Calculated properties

Mn substituting for Ru at the Σ7 (321)[-111] symmetric tilt grain boundary in CsCl-type RuAl, most stable site, one solute atom per 1.00 nm²
functional: r2SCAN
shortest Mn–Al interatomic distance involving the solute: 2.52 Å
shortest Mn–Ru interatomic distance involving the solute: 2.63 Å
Bader charge of the Mn solute: -0.17 e
Hirshfeld magnetic moment of the manganese solute: 3.37 μ_B
Voronoi polyhedral volume of the Mn solute atom: 13.2 Å^3